Relaxed structures from a DFT study of cyclo[C(CH2CH3)CH2CH2CH2CH2] adsorbed on Al-terminated Ni2Al3(10-11)

They can include metastable forms and reference structures, such as a clean host or a free molecule. Learned potentials proposed many of the starting structures, and made any amorphous part.

A slab (Al60C7H13Ni30), relaxed in rev-vdW-DF2 with the first 50 atoms held:
110
Lattice="11.7163 0 0 -5.5533 10.3166 0 0 0 27.5" pbc="T T F"
Al 5.361 1.13 6
Al 1.908 3.193 6
Al -1.546 5.256 6
Al 6.716 7.32 6
Al 3.262 9.383 6
Al 2.685 0.572 6.108
Al 8.154 1.882 6.054
Al -0.769 2.635 6.108
Al 4.7 3.946 6.054
Al 7.493 4.698 6.108
Al 1.246 6.009 6.054
Al 4.039 6.762 6.108
Al -2.208 8.072 6.054
Al 0.585 8.825 6.108
Al 6.055 10.136 6.054
Ni 9.837 0.777 7.418
Ni 6.383 2.841 7.418
Ni 2.929 4.904 7.418
Ni -0.524 6.967 7.418
Ni -3.978 9.031 7.418
Ni 7.162 0.221 7.528
Ni 3.708 2.284 7.528
Ni 0.254 4.348 7.528
Ni -3.2 6.411 7.528
Ni 5.063 8.474 7.528
Al 2.598 0.427 8.839
Al -0.856 2.49 8.839
Al 7.407 4.553 8.839
Al 3.953 6.617 8.839
Al 0.499 8.68 8.839
Al 5.391 1.179 8.892
Al 8.184 1.932 8.946
Al 1.937 3.243 8.892
Al 4.73 3.995 8.946
Al -1.517 5.306 8.892
Al 1.276 6.059 8.946
Al 6.746 7.369 8.892
Al -2.178 8.122 8.946
Al 3.292 9.433 8.892
Al 6.085 10.185 8.946
Ni 7.074 0.074 10.257
Ni 3.62 2.138 10.257
Ni 0.166 4.201 10.257
Ni -3.287 6.264 10.257
Ni 4.975 8.328 10.257
Ni 0.945 1.582 10.366
Ni 9.207 3.645 10.366
Ni 5.753 5.708 10.366
Ni 2.299 7.771 10.366
Ni -1.155 9.835 10.366
Al 8.099 1.812 11.633
Al 4.663 3.861 11.637
Al 1.211 5.924 11.636
Al 5.996 10.064 11.636
Al 2.61 0.453 11.712
Al -0.851 2.518 11.721
Al -1.469 5.349 11.738
Al 3.974 6.633 11.719
Al 6.761 7.431 11.738
Al -2.26 7.985 11.652
Al 0.516 8.702 11.71
Al 5.414 1.219 11.76
Al 1.963 3.279 11.773
Al 7.449 4.621 11.792
Al 3.311 9.471 11.777
Ni 0.822 1.392 13.211
Ni 9.063 3.454 13.241
Ni 5.659 5.493 13.233
Ni -0.47 7.059 13.247
Ni 2.191 7.575 13.209
Ni -3.924 9.114 13.248
Ni -1.267 9.649 13.202
Ni 9.891 0.848 13.272
Ni 6.422 2.912 13.252
Ni 2.968 4.984 13.268
Al 7.968 1.56 14.386
Al 4.514 3.651 14.403
Al -1.637 5.279 14.402
Al 1.041 5.703 14.4
Al 6.79 7.236 14.402
Al 5.884 9.801 14.4
Al 2.712 0.633 14.471
Al 5.333 1.109 14.452
Al -0.746 2.726 14.462
Al 1.883 3.168 14.482
Al 4.111 6.825 14.458
Al -2.346 7.835 14.453
Al 0.633 8.897 14.463
Al 3.258 9.343 14.489
Al 7.427 4.568 14.779
H 5.145 4.621 16.421
H 7.625 2.157 16.541
C 7.311 4.298 16.837
H 9.097 3.07 16.945
H -3.021 6.04 17.047
C 8.022 2.979 17.192
H 6.436 6.999 17.197
C 5.812 4.298 17.261
H 5.45 3.301 17.56
C 7.939 5.484 17.628
C 6.762 6.367 18.047
C 5.664 5.351 18.375
H 4.654 5.79 18.416
H 8.453 5.116 18.534
C 7.885 2.469 18.632
H 8.421 1.516 18.752
H 6.834 2.294 18.904
H 7.001 7.043 18.882
H 8.308 3.18 19.356
H 5.867 4.888 19.355

A slab (Al60C7H13Ni30), relaxed in rev-vdW-DF2 with the first 50 atoms held:
110
Lattice="11.7163 0 0 -5.5533 10.3166 0 0 0 27.5" pbc="T T F"
Al 5.361 1.13 6
Al 1.908 3.193 6
Al -1.546 5.256 6
Al 6.716 7.32 6
Al 3.262 9.383 6
Al 2.685 0.572 6.108
Al 8.154 1.882 6.054
Al -0.769 2.635 6.108
Al 4.7 3.946 6.054
Al 7.493 4.698 6.108
Al 1.246 6.009 6.054
Al 4.039 6.762 6.108
Al -2.208 8.072 6.054
Al 0.585 8.825 6.108
Al 6.055 10.136 6.054
Ni 9.837 0.777 7.418
Ni 6.383 2.841 7.418
Ni 2.929 4.904 7.418
Ni -0.524 6.967 7.418
Ni -3.978 9.031 7.418
Ni 7.162 0.221 7.528
Ni 3.708 2.284 7.528
Ni 0.254 4.348 7.528
Ni -3.2 6.411 7.528
Ni 5.063 8.474 7.528
Al 2.598 0.427 8.839
Al -0.856 2.49 8.839
Al 7.407 4.553 8.839
Al 3.953 6.617 8.839
Al 0.499 8.68 8.839
Al 5.391 1.179 8.892
Al 8.184 1.932 8.946
Al 1.937 3.243 8.892
Al 4.73 3.995 8.946
Al -1.517 5.306 8.892
Al 1.276 6.059 8.946
Al 6.746 7.369 8.892
Al -2.178 8.122 8.946
Al 3.292 9.433 8.892
Al 6.085 10.185 8.946
Ni 7.074 0.074 10.257
Ni 3.62 2.138 10.257
Ni 0.166 4.201 10.257
Ni -3.287 6.264 10.257
Ni 4.975 8.328 10.257
Ni 0.945 1.582 10.366
Ni 9.207 3.645 10.366
Ni 5.753 5.708 10.366
Ni 2.299 7.771 10.366
Ni -1.155 9.835 10.366
Al 8.117 1.798 11.637
Al 4.665 3.861 11.636
Al -2.266 8.001 11.637
Al 5.998 10.065 11.634
Al 2.603 0.454 11.72
Al 1.984 3.286 11.74
Al 7.428 4.57 11.719
Al -1.501 5.368 11.737
Al 1.195 5.922 11.652
Al 3.97 6.639 11.71
Al 0.511 8.706 11.712
Al 5.416 1.216 11.773
Al -0.814 2.558 11.791
Al 6.765 7.409 11.775
Al 3.315 9.472 11.76
Ni 0.802 1.393 13.237
Ni 9.112 3.43 13.234
Ni 2.983 4.995 13.247
Ni 5.645 5.512 13.208
Ni -0.469 7.053 13.248
Ni 2.188 7.586 13.203
Ni -1.277 9.646 13.211
Ni 9.877 0.849 13.253
Ni 6.422 2.921 13.268
Ni -3.925 9.103 13.271
Al 7.966 1.584 14.401
Al 1.815 3.217 14.404
Al 4.494 3.64 14.4
Al -1.478 5.178 14.4
Al -2.378 7.741 14.401
Al 5.873 9.82 14.389
Al 2.709 0.665 14.459
Al 5.335 1.106 14.482
Al 7.563 4.762 14.458
Al 1.106 5.77 14.452
Al 4.086 6.83 14.464
Al 6.711 7.282 14.487
Al 0.616 8.89 14.47
Al 3.24 9.361 14.452
Al -0.836 2.51 14.777
H 8.572 2.451 16.404
H 11.247 0.138 16.553
C -0.968 2.247 16.834
H 0.91 1.169 16.982
H 0.214 4.135 17.048
C -0.159 0.993 17.21
C 9.251 2.117 17.234
H -2.116 4.856 17.283
H 8.953 1.082 17.463
C -0.459 3.486 17.635
C -1.717 4.227 18.102
C 9.013 3.093 18.398
H 0.119 3.162 18.519
H 7.966 3.427 18.472
C 11.432 0.477 18.648
H -5.215 9.897 18.789
H 10.396 0.203 18.893
H -1.535 4.889 18.962
H 0.049 1.229 19.379
H 9.277 2.606 19.353

A slab (Al60C7H13Ni30), relaxed in rev-vdW-DF2 with the first 50 atoms held:
110
Lattice="11.7163 0 0 -5.5533 10.3166 0 0 0 27.5" pbc="T T F"
Al 5.361 1.13 6
Al 1.908 3.193 6
Al -1.546 5.256 6
Al 6.716 7.32 6
Al 3.262 9.383 6
Al 2.685 0.572 6.108
Al 8.154 1.882 6.054
Al -0.769 2.635 6.108
Al 4.7 3.946 6.054
Al 7.493 4.698 6.108
Al 1.246 6.009 6.054
Al 4.039 6.762 6.108
Al -2.208 8.072 6.054
Al 0.585 8.825 6.108
Al 6.055 10.136 6.054
Ni 9.837 0.777 7.418
Ni 6.383 2.841 7.418
Ni 2.929 4.904 7.418
Ni -0.524 6.967 7.418
Ni -3.978 9.031 7.418
Ni 7.162 0.221 7.528
Ni 3.708 2.284 7.528
Ni 0.254 4.348 7.528
Ni -3.2 6.411 7.528
Ni 5.063 8.474 7.528
Al 2.598 0.427 8.839
Al -0.856 2.49 8.839
Al 7.407 4.553 8.839
Al 3.953 6.617 8.839
Al 0.499 8.68 8.839
Al 5.391 1.179 8.892
Al 8.184 1.932 8.946
Al 1.937 3.243 8.892
Al 4.73 3.995 8.946
Al -1.517 5.306 8.892
Al 1.276 6.059 8.946
Al 6.746 7.369 8.892
Al -2.178 8.122 8.946
Al 3.292 9.433 8.892
Al 6.085 10.185 8.946
Ni 7.074 0.074 10.257
Ni 3.62 2.138 10.257
Ni 0.166 4.201 10.257
Ni -3.287 6.264 10.257
Ni 4.975 8.328 10.257
Ni 0.945 1.582 10.366
Ni 9.207 3.645 10.366
Ni 5.753 5.708 10.366
Ni 2.299 7.771 10.366
Ni -1.155 9.835 10.366
Al 8.095 1.811 11.637
Al 4.644 3.873 11.632
Al 1.21 5.926 11.636
Al -2.243 7.987 11.635
Al 2.615 0.449 11.71
Al -0.845 2.516 11.711
Al 7.411 4.58 11.719
Al 6.792 7.41 11.742
Al 0.522 8.697 11.722
Al 3.308 9.495 11.737
Al 6.004 10.047 11.651
Al 5.41 1.219 11.775
Al 1.96 3.282 11.758
Al -1.491 5.342 11.774
Al 3.993 6.685 11.792
Ni 9.892 0.865 13.248
Ni 0.832 1.394 13.201
Ni 9.083 3.456 13.212
Ni 2.97 4.971 13.248
Ni 5.609 5.519 13.232
Ni 2.204 7.553 13.25
Ni -3.926 9.12 13.245
Ni -1.263 9.636 13.21
Ni 6.437 2.912 13.271
Ni -0.487 7.047 13.27
Al 7.984 1.552 14.403
Al 4.519 3.629 14.387
Al 1.053 5.695 14.391
Al 6.612 7.346 14.408
Al -2.42 7.763 14.399
Al 3.331 9.308 14.4
Al 2.73 0.635 14.464
Al 5.356 1.091 14.486
Al -0.735 2.705 14.466
Al 1.89 3.164 14.45
Al 7.514 4.795 14.458
Al -1.577 5.233 14.484
Al 0.654 8.887 14.463
Al 5.916 9.898 14.45
Al 3.966 6.629 14.778
H 1.622 6.273 16.436
H 4.138 4.241 16.673
H 5.647 5.178 16.793
C 3.842 6.389 16.834
H 4.422 8.521 16.985
C 4.617 5.105 17.196
C 2.355 6.298 17.284
H 1.758 8.377 17.496
C 4.399 7.616 17.62
H 2.157 5.366 17.839
H 5.44 7.455 17.947
C 2.066 7.537 18.146
C 4.72 4.725 18.678
H 5.266 3.775 18.79
C 3.422 7.863 18.779
H 1.259 7.372 18.875
H 3.732 4.596 19.143
H 5.268 5.49 19.247
H 3.476 8.89 19.172
H 3.623 7.174 19.616

A slab (Al60C7H13Ni30), relaxed in rev-vdW-DF2 with the first 50 atoms held:
110
Lattice="11.7163 0 0 -5.5533 10.3166 0 0 0 27.5" pbc="T T F"
Al 5.361 1.13 6
Al 1.908 3.193 6
Al -1.546 5.256 6
Al 6.716 7.32 6
Al 3.262 9.383 6
Al 2.685 0.572 6.108
Al 8.154 1.882 6.054
Al -0.769 2.635 6.108
Al 4.7 3.946 6.054
Al 7.493 4.698 6.108
Al 1.246 6.009 6.054
Al 4.039 6.762 6.108
Al -2.208 8.072 6.054
Al 0.585 8.825 6.108
Al 6.055 10.136 6.054
Ni 9.837 0.777 7.418
Ni 6.383 2.841 7.418
Ni 2.929 4.904 7.418
Ni -0.524 6.967 7.418
Ni -3.978 9.031 7.418
Ni 7.162 0.221 7.528
Ni 3.708 2.284 7.528
Ni 0.254 4.348 7.528
Ni -3.2 6.411 7.528
Ni 5.063 8.474 7.528
Al 2.598 0.427 8.839
Al -0.856 2.49 8.839
Al 7.407 4.553 8.839
Al 3.953 6.617 8.839
Al 0.499 8.68 8.839
Al 5.391 1.179 8.892
Al 8.184 1.932 8.946
Al 1.937 3.243 8.892
Al 4.73 3.995 8.946
Al -1.517 5.306 8.892
Al 1.276 6.059 8.946
Al 6.746 7.369 8.892
Al -2.178 8.122 8.946
Al 3.292 9.433 8.892
Al 6.085 10.185 8.946
Ni 7.074 0.074 10.257
Ni 3.62 2.138 10.257
Ni 0.166 4.201 10.257
Ni -3.287 6.264 10.257
Ni 4.975 8.328 10.257
Ni 0.945 1.582 10.366
Ni 9.207 3.645 10.366
Ni 5.753 5.708 10.366
Ni 2.299 7.771 10.366
Ni -1.155 9.835 10.366
Al 8.1 1.81 11.635
Al 4.663 3.864 11.635
Al 1.211 5.924 11.635
Al 5.997 10.064 11.636
Al 2.609 0.452 11.711
Al -0.851 2.518 11.72
Al -1.47 5.348 11.74
Al 3.976 6.635 11.722
Al 6.761 7.431 11.738
Al -2.259 7.985 11.651
Al 0.517 8.703 11.712
Al 5.415 1.221 11.754
Al 1.962 3.278 11.775
Al 7.447 4.622 11.793
Al 3.311 9.472 11.774
Ni 0.82 1.393 13.21
Ni 9.062 3.458 13.237
Ni 5.656 5.491 13.242
Ni -0.473 7.056 13.246
Ni 2.192 7.573 13.211
Ni -3.924 9.118 13.248
Ni -1.266 9.648 13.203
Ni 9.892 0.848 13.266
Ni 6.425 2.908 13.256
Ni 2.965 4.985 13.267
Al 5.349 1.099 14.441
Al 7.98 1.567 14.393
Al 4.503 3.635 14.387
Al -1.652 5.282 14.403
Al 1.034 5.701 14.4
Al 6.786 7.241 14.401
Al -2.348 7.836 14.449
Al 5.883 9.804 14.4
Al 2.718 0.643 14.465
Al -0.75 2.729 14.46
Al 1.874 3.17 14.486
Al 4.11 6.82 14.466
Al 0.63 8.882 14.47
Al 3.256 9.344 14.485
Al 7.41 4.561 14.785
H 8.224 2.36 16.472
H 5.079 4.157 16.485
C 7.298 4.351 16.847
H 5.556 1.917 17.117
H -2.87 5.857 17.115
H 7.211 6.486 17.22
C 8.087 3.099 17.306
C 5.837 4.067 17.306
C 7.844 5.629 17.525
H 9.115 3.339 17.626
C 5.806 2.652 17.906
H 5.501 4.82 18.041
C 7.241 2.406 18.383
H 7.479 1.336 18.492
H 5.051 2.537 18.698
C 7.946 5.617 19.055
H 7.407 2.886 19.36
H 8.661 4.859 19.408
H -3.419 6.594 19.42
H 6.977 5.415 19.538

A slab (Al60C7H13Ni30), relaxed in rev-vdW-DF2 with the first 50 atoms held:
110
Lattice="11.7163 0 0 -5.5533 10.3166 0 0 0 27.5" pbc="T T F"
Al 5.361 1.13 6
Al 1.908 3.193 6
Al -1.546 5.256 6
Al 6.716 7.32 6
Al 3.262 9.383 6
Al 2.685 0.572 6.108
Al 8.154 1.882 6.054
Al -0.769 2.635 6.108
Al 4.7 3.946 6.054
Al 7.493 4.698 6.108
Al 1.246 6.009 6.054
Al 4.039 6.762 6.108
Al -2.208 8.072 6.054
Al 0.585 8.825 6.108
Al 6.055 10.136 6.054
Ni 9.837 0.777 7.418
Ni 6.383 2.841 7.418
Ni 2.929 4.904 7.418
Ni -0.524 6.967 7.418
Ni -3.978 9.031 7.418
Ni 7.162 0.221 7.528
Ni 3.708 2.284 7.528
Ni 0.254 4.348 7.528
Ni -3.2 6.411 7.528
Ni 5.063 8.474 7.528
Al 2.598 0.427 8.839
Al -0.856 2.49 8.839
Al 7.407 4.553 8.839
Al 3.953 6.617 8.839
Al 0.499 8.68 8.839
Al 5.391 1.179 8.892
Al 8.184 1.932 8.946
Al 1.937 3.243 8.892
Al 4.73 3.995 8.946
Al -1.517 5.306 8.892
Al 1.276 6.059 8.946
Al 6.746 7.369 8.892
Al -2.178 8.122 8.946
Al 3.292 9.433 8.892
Al 6.085 10.185 8.946
Ni 7.074 0.074 10.257
Ni 3.62 2.138 10.257
Ni 0.166 4.201 10.257
Ni -3.287 6.264 10.257
Ni 4.975 8.328 10.257
Ni 0.945 1.582 10.366
Ni 9.207 3.645 10.366
Ni 5.753 5.708 10.366
Ni 2.299 7.771 10.366
Ni -1.155 9.835 10.366
Al 8.12 1.799 11.634
Al 4.666 3.86 11.636
Al -2.266 8.003 11.634
Al 5.999 10.064 11.636
Al 2.597 0.446 11.712
Al 1.99 3.291 11.722
Al 7.42 4.554 11.702
Al -1.504 5.371 11.736
Al 1.19 5.92 11.658
Al 3.972 6.639 11.712
Al 0.507 8.707 11.708
Al 5.417 1.213 11.782
Al -0.812 2.563 11.801
Al 6.765 7.406 11.779
Al 3.316 9.475 11.755
Ni 2.972 4.996 13.247
Ni 5.641 5.505 13.215
Ni -0.465 7.054 13.245
Ni 2.195 7.598 13.182
Ni -1.283 9.64 13.219
Ni 9.88 0.845 13.254
Ni 0.789 1.397 13.256
Ni 6.419 2.927 13.276
Ni 9.116 3.419 13.255
Ni -3.92 9.1 13.273
Al 2.714 0.697 14.432
Al 7.952 1.557 14.376
Al 1.738 3.261 14.369
Al 4.46 3.615 14.391
Al 7.598 4.806 14.407
Al -1.402 5.141 14.391
Al -2.393 7.695 14.389
Al 3.254 9.348 14.446
Al 5.878 9.82 14.387
Al 5.332 1.104 14.499
Al 1.142 5.841 14.483
Al 4.077 6.816 14.471
Al 6.692 7.291 14.492
Al 0.625 8.901 14.46
Al -0.877 2.467 14.849
H 11.461 0.083 16.53
H 8.663 1.43 16.661
H 8.593 4.058 16.714
H 1.703 3.228 16.805
H 1.94 0.908 16.923
C -1.002 2.174 16.924
C -0.235 0.885 17.311
C 9.24 2.071 17.369
H -0.403 4.271 17.404
C 8.501 3.389 17.587
C 1.212 1.283 17.67
C 1.223 2.821 17.721
C -0.248 3.236 17.757
H 7.429 3.217 17.768
H 10.988 0.403 18.177
H 9.199 1.495 18.319
H 8.904 3.939 18.45
H 1.513 0.84 18.631
H 1.804 3.223 18.565
H -0.606 3.198 18.807
